First-principles data

* bromellite (BeO), Ti_i migration, path: the lowest for long-range travel within one plane, charge +2: DFT-PBEsol (remark: the supercell may bias an open shell's anisotropy; not checked against measurements) lowest principal value of the saddle's elastic dipole less the ground state's orientation average (positive if it expands the crystal) -6.6 eV, middle principal value of the saddle's elastic dipole less the ground state's orientation average (positive if it expands the crystal) -0.4 eV, highest principal value of the saddle's elastic dipole less the ground state's orientation average (positive if it expands the crystal) 6.0 eV
* θ-Al2O3, Ni_i migration, path: the lowest for long-range travel along one line, charge +2: DFT-HSE06 (remark: a rival form or path lies close; the supercell may bias an open shell's anisotropy; not checked against measurements) lowest principal value of the saddle's elastic dipole less the ground state's orientation average (positive if it expands the crystal) -11.2 eV, middle principal value of the saddle's elastic dipole less the ground state's orientation average (positive if it expands the crystal) 3.6 eV, highest principal value of the saddle's elastic dipole less the ground state's orientation average (positive if it expands the crystal) 9.6 eV
* hafnon (HfSiO4), Al_i migration, path: the lowest for long-range travel, charge +1: DFT-HSE06 (remark: a rival form or path lies close; not checked against measurements) lowest principal value of the saddle's elastic dipole less the ground state's orientation average (positive if it expands the crystal) -14.9 eV, middle principal value of the saddle's elastic dipole less the ground state's orientation average (positive if it expands the crystal) -2.1 eV, highest principal value of the saddle's elastic dipole less the ground state's orientation average (positive if it expands the crystal) 8.2 eV
* cubic BN, Sb_i migration, path: the lowest for long-range travel, charge -1: DFT-HSE06 (remark: a rival form or path lies close; not checked against measurements) lowest principal value of the saddle's elastic dipole less the ground state's orientation average (positive if it expands the crystal) -11.7 eV, middle principal value of the saddle's elastic dipole less the ground state's orientation average (positive if it expands the crystal) 17.7 eV, highest principal value of the saddle's elastic dipole less the ground state's orientation average (positive if it expands the crystal) 35.8 eV
* MgO (#225), diffusion of oxygen-site fluorine via oxygen vacancies, path: the lowest for long-range travel, charge +3: DFT-PBEsol (remark: the pair may not be bound; not checked against measurements) lowest principal value of the saddle's elastic dipole less the ground state's orientation average (positive if it expands the crystal) -1.5 eV, middle principal value of the saddle's elastic dipole less the ground state's orientation average (positive if it expands the crystal) 5.8 eV, highest principal value of the saddle's elastic dipole less the ground state's orientation average (positive if it expands the crystal) 13.3 eV
* theta-TaN (#187), diffusion of tantalum-site rhenium via tantalum vacancies, path: the lowest for long-range travel within one plane: DFT-PBEsol (remark: a rival form or path lies close; not checked against measurements) lowest principal value of the saddle's elastic dipole less the ground state's orientation average (positive if it expands the crystal) 7.0 eV, middle principal value of the saddle's elastic dipole less the ground state's orientation average (positive if it expands the crystal) 9.7 eV, highest principal value of the saddle's elastic dipole less the ground state's orientation average (positive if it expands the crystal) 20.7 eV
* C-type Sc2O3, diffusion of scandium-site lanthanum via scandium vacancies, path: the lowest for long-range travel, charge -3: DFT-HSE06 (remark: a rival form or path lies close; not checked against measurements) lowest principal value of the saddle's elastic dipole less the ground state's orientation average (positive if it expands the crystal) -8.5 eV, middle principal value of the saddle's elastic dipole less the ground state's orientation average (positive if it expands the crystal) -7.2 eV, highest principal value of the saddle's elastic dipole less the ground state's orientation average (positive if it expands the crystal) 3.1 eV
* rhombohedral LaAlO3 (#167), Ru_i migration, path: the lowest for long-range travel, charge +1: DFT-HSE06 (remark: rough, as the host's stress is far from linear; a rival form or path lies close; the supercell may bias an open shell's anisotropy; an unconfirmed saddle; depends on the cell's size; not checked against measurements) lowest principal value of the saddle's elastic dipole less the ground state's orientation average (positive if it expands the crystal) -8.3 eV, middle principal value of the saddle's elastic dipole less the ground state's orientation average (positive if it expands the crystal) 10.6 eV, highest principal value of the saddle's elastic dipole less the ground state's orientation average (positive if it expands the crystal) 16.1 eV
* cubic AlAs, Au_i migration, path: the lowest for long-range travel, charge +1: DFT-HSE06 (remark: a rival form or path lies close; not checked against measurements) lowest principal value of the saddle's elastic dipole less the ground state's orientation average (positive if it expands the crystal) -2.2 eV, middle principal value of the saddle's elastic dipole less the ground state's orientation average (positive if it expands the crystal) -1.3 eV, highest principal value of the saddle's elastic dipole less the ground state's orientation average (positive if it expands the crystal) -1.3 eV
* zinc-blende GaAs (F-43m), Se migration by the vacancy mechanism, path: the lowest for long-range travel, on As's site, paired with a vacancy of As, charge -2: DFT-PBEsol (remark: a rival form or path lies close; the same calculation in r2SCAN missed its lab check) lowest principal value of the saddle's elastic dipole less the ground state's orientation average (positive if it expands the crystal) -18.8 eV, middle principal value of the saddle's elastic dipole less the ground state's orientation average (positive if it expands the crystal) 0.7 eV, highest principal value of the saddle's elastic dipole less the ground state's orientation average (positive if it expands the crystal) 5.5 eV